Within transition-state theory on r²SCAN-D4//PBE0-D3(BJ), the gas-phase reaction Zr(OtBu)4 + HF → ZrF(OtBu)3 + tBuOH (remark: not checked against measurements; the saddle lies below the separated products; the reactants first form a complex; the barrier from the reactants' complex may be much higher; at the collision or kT/h limit) is found to have a log10 of the pseudo-first-order rate constant in s⁻¹ at 100 Pa of co-reactant and 200 °C of 6.9.